Calculated properties

| Crystal | Space group | Method | Result |
|---|---|---|---|
| monoclinic Mo3O12W | Pm | HSE06 | density 4.905 g/cm³; mean distance to the nearest neighbour 1.757 Å; lattice constant a 3.970 Å; lattice constant b 7.320 Å; lattice constant c 7.732 Å; β of the conventional cell 90.01 ° |
| monoclinic GeSi3 | P2/m | HSE06 | shortest distance from Si to its first shell of neighbours 2.332 Å; longest distance from Si to its first shell of neighbours 2.413 Å |
| orthorhombic CoCu7 | Fmmm | MACE-MPA-0 (machine-learned potential) | bulk modulus 135 GPa |
| V3Mo2 | Fmmm | HSE06 | calculated band gap 0.00 eV |